First-principles data

hydrogen interstitial near the heterointerface of an amorphous La₂O₃ film on amorphous SiO₂, d = 4.0 Å from interface 1 into a-La₂O₃, bonding: 1 O (q = +2), 2 La (q = -1) by r²SCAN (remark: one site in one model; a metastable level in HSE06; the H stays a proton, with its electrons on the stack's own atoms; a charge may be bound only by the small cell; its depth differs with its charge; the same calculation in HSE06 missed its lab check) → transition level above valence band of amorphous La2O3 (0/-1) 1.57 eV